formula; space group; theory; largest atomic spin magnetic moment [μB]
CrTiN2; P6_3/mmc; DFT-PBE; 1.760